Computed values

The vacancy–B complex (V_Ga–B_Ga) in wurtzite gallium mononitride [P6_3mc] (charge 0, spin 3/2, about C1 symmetry, nucleus: Ga with 4 N at 1.92 to 1.95 Å, 5.44 Å from the atom with the most spin) was studied in DD-PBE0 on HSE06 geometries, where its ⁶⁹Ga nuclear quadrupole coupling eQV_zz/h equals 10.6 MHz and its atomic spin population (Voronoi partitioning) equals -0.005 electrons.